Computed values

Na2NiZnO4 (P2/m)
functional: HISS
remark: doubtful
calculated direct band gap: 2.034 eV